When a Zn substitutional on Fe (ZnFe) (site 2 of 3) in Hf$_6$Fe$_5$Rh (C2/m) (1 out of 10) is calculated with PBEsol+DMFT, the largest long-lived d-shell local moment in the paramagnetic state is 0.391 μB and the maximum equal-time d-shell moment is 1.702 μB.
When a Cl substitutional on F (ClF) (site 1 of 3) in NiBiF$_5$ (C2/c) (1 out of 20) is calculated with PBEsol+DMFT (remark: not the ground state), the largest long-lived d-shell local moment in the paramagnetic state is 1.930 μB and the maximum equal-time d-shell moment is 1.948 μB.
We ran PBEsol+DMFT on a (11-20) film of LaFe2Si (about 8 Å thick (on the ordered crystal's own axes)) and found that its largest long-lived d-shell local moment in the paramagnetic state is 1.084 μB, its maximum equal-time d-shell moment is 2.033 μB and its quasiparticle mass enhancement 1/Z is 2.530.
When the neutral Ne interstitial (Ne$_{\mathrm{i}}$) in CaInVF$_6$ (P312) (27-site supercell) is calculated with PBEsol+DMFT, the largest long-lived d-shell local moment in the paramagnetic state is 1.964 μB and the maximum equal-time d-shell moment is 2.084 μB.
We ran PBEsol+DMFT on Nb$_2$Ru (I4/mmm) and found that its largest long-lived d-shell local moment in the paramagnetic state is 0.113 μB, its maximum equal-time d-shell moment is 1.728 μB and its quasiparticle mass enhancement 1/Z is 1.149.
When Ti$_2$Cu$_3$Al (P6$_3$/mmc) is calculated with PBEsol+DMFT, the largest long-lived d-shell local moment in the paramagnetic state is 0.711 μB and the maximum equal-time d-shell moment is 1.761 μB.
We ran PBEsol+DMFT on Ru$_2$Al$_3$ (Fmmm) and found that its largest long-lived d-shell local moment in the paramagnetic state is 0.036 μB, its maximum equal-time d-shell moment is 1.365 μB and its quasiparticle mass enhancement 1/Z is 1.082.
When the (110) surface of CoTi$_2$Se$_4$ (C2/m) (thickness t = 10.0 Å) is calculated with PBEsol+DMFT, the largest long-lived d-shell local moment in the paramagnetic state is 1.173 μB, the maximum equal-time d-shell moment is 1.646 μB and the quasiparticle mass enhancement 1/Z is 3.041.
When the (110) surface of Ti$_4$FeZn (P4/mmm) (thickness t = 6.2 Å) is calculated with PBEsol+DMFT, the largest long-lived d-shell local moment in the paramagnetic state is 0.728 μB, the maximum equal-time d-shell moment is 1.841 μB and the quasiparticle mass enhancement 1/Z is 1.466.
When the (110) surface of Zr$_2$Ni$_2$GeSb (I$\bar{4}$2d) (thickness t = 6.3 Å) is calculated with PBEsol+DMFT, the largest long-lived d-shell local moment in the paramagnetic state is 0.037 μB, the maximum equal-time d-shell moment is 1.021 μB and the quasiparticle mass enhancement 1/Z is 1.045.
We ran PBEsol+DMFT on Zr$_3$Rh$_2$NiGa$_3$ (P$\bar{6}$2m) and found that its largest long-lived d-shell local moment in the paramagnetic state is 0.043 μB, its maximum equal-time d-shell moment is 1.231 μB and its quasiparticle mass enhancement 1/Z is 1.053.
When the (100) surface of YCoRuGe2 (I-4m2) (8.1 Å film) is calculated with PBEsol+DMFT, the largest long-lived d-shell local moment in the paramagnetic state is 0.400 μB, the maximum equal-time d-shell moment is 1.475 μB and the quasiparticle mass enhancement 1/Z is 1.309.
We ran PBEsol+DMFT on Ca$_2$VO$_3$ (Immm) and found that its largest long-lived d-shell local moment in the paramagnetic state is 2.926 μB and its maximum equal-time d-shell moment is 2.998 μB.
When a Te substitutional on Ta (TeTa) in trirutile-type NiTa$_2$O$_6$ (1 out of 8) is calculated with PBEsol+DMFT, the largest long-lived d-shell local moment in the paramagnetic state is 1.865 μB and the maximum equal-time d-shell moment is 1.906 μB.
When the (100) surface of VZnGa$_2$ (I$\bar{4}$m2) (thickness t = 3.6 Å) is calculated with PBEsol+DMFT, the largest long-lived d-shell local moment in the paramagnetic state is 2.671 μB and the maximum equal-time d-shell moment is 3.103 μB.
When MnAu$_2$Al (P6$_3$/mmc) is calculated with PBEsol+DMFT, the largest long-lived d-shell local moment in the paramagnetic state is 3.909 μB and the maximum equal-time d-shell moment is 3.988 μB.
When Cr$_2$AgS$_4$ (I4$_1$/amd) is calculated with PBEsol+DMFT, the largest long-lived d-shell local moment in the paramagnetic state is 2.907 μB and the maximum equal-time d-shell moment is 3.183 μB.
When the (100) surface of Mg$_3$MnO$_4$ (I4/mmm) (thickness t = 4.3 Å) is calculated with PBEsol+DMFT (remark: not the ground state), the largest long-lived d-shell local moment in the paramagnetic state is 4.846 μB and the maximum equal-time d-shell moment is 4.861 μB.
We ran PBEsol+DMFT on a Zn substitutional on Mg (ZnMg) (site 1 of 2) in Mg$_3$CrPt$_{12}$ (P4/mmm) (1 out of 6) and found that its largest long-lived d-shell local moment in the paramagnetic state is 3.708 μB and its maximum equal-time d-shell moment is 3.908 μB.
When Zr$_3$CoAl$_3$Sn$_2$ (P31m) is calculated with PBEsol+DMFT, the largest long-lived d-shell local moment in the paramagnetic state is 0.416 μB and the maximum equal-time d-shell moment is 1.421 μB.
We ran PBEsol+DMFT on a Si substitutional on Al (SiAl) in In$_2$CrAlO$_6$ (R3) (1 out of 4) and found that its largest long-lived d-shell local moment in the paramagnetic state is 2.962 μB and its maximum equal-time d-shell moment is 3.078 μB.
When VFe$_2$Ni$_3$ (P4/mmm) is calculated with PBEsol+DMFT, the largest long-lived d-shell local moment in the paramagnetic state is 2.096 μB and the maximum equal-time d-shell moment is 2.516 μB.
When the (110) surface of MnNi$_2$Ga$_3$ (P4/mmm) (thickness t = 5.8 Å) is calculated with PBEsol+DMFT, the largest long-lived d-shell local moment in the paramagnetic state is 3.650 μB and the maximum equal-time d-shell moment is 3.770 μB.
When VSiGe (P3$_2$12) is calculated with PBEsol+DMFT, the largest long-lived d-shell local moment in the paramagnetic state is 0.246 μB, the maximum equal-time d-shell moment is 1.864 μB and the quasiparticle mass enhancement 1/Z is 1.254.
When the (110) surface of Y$_3$CoTe (P2$_1$/m) (thickness t = 3.5 Å) is calculated with PBEsol+DMFT, the largest long-lived d-shell local moment in the paramagnetic state is 0.065 μB and the maximum equal-time d-shell moment is 1.410 μB.
When a neutral Zr-on-Nb antisite (site 2 of 2) in ZrNb4CrC6 (P2/m) (24-atom cell) is calculated with PBEsol+DMFT (remark: not the ground state), the largest long-lived d-shell local moment in the paramagnetic state is 1.386 μB and the maximum equal-time d-shell moment is 2.281 μB.
We ran PBEsol+DMFT on an As substitutional on Ge (As$_{\mathrm{Ge}}$) in VWGeSi$_3$ (P4mm) (1 out of 4) and found that its largest long-lived d-shell local moment in the paramagnetic state is 0.186 μB and its maximum equal-time d-shell moment is 1.810 μB.
We ran PBEsol+DMFT on a Sn substitutional on Mo (SnMo) (site 2 of 3) in W$_3$Mo$_3$Cr$_2$N$_8$ (P3m1) (doped with 11.1% tin) and found that its largest long-lived d-shell local moment in the paramagnetic state is 1.117 μB and its maximum equal-time d-shell moment is 2.164 μB.
We ran PBEsol+DMFT on MnNi$_2$ (I4$_1$/amd) and found that its largest long-lived d-shell local moment in the paramagnetic state is 3.491 μB and its maximum equal-time d-shell moment is 3.659 μB.
We ran PBEsol+DMFT on a sodium dopant on a cobalt site in B2 CoGa (Pm3̄m, #221) (1 in 16) and found that its largest long-lived d-shell local moment in the paramagnetic state is 0.254 μB and its maximum equal-time d-shell moment is 1.389 μB.
We ran PBEsol+DMFT on the (110) surface of Hf$_4$VN$_4$ (I4/m) (thickness t = 14.6 Å) and found that its largest long-lived d-shell local moment in the paramagnetic state is 0.993 μB, its maximum equal-time d-shell moment is 2.060 μB and its quasiparticle mass enhancement 1/Z is 1.526.
We ran PBEsol+DMFT on ScMnFe$_2$C (P4/mmm) and found that its largest long-lived d-shell local moment in the paramagnetic state is 1.359 μB and its maximum equal-time d-shell moment is 2.249 μB.